| Crystal | Case | Functional | Remark | Thermochemical threshold at 0 K [eV] |
|---|---|---|---|---|
| gas-phase ion-pair formation e⁻ + CH2=CHCN → CHCHCN⁺ (rearranged) + H⁻ + e⁻ | parent molecule: acrylonitrile | PBE0-D3(BJ)//ωB97X-D3(BJ) | not checked against measurements | 13.06 |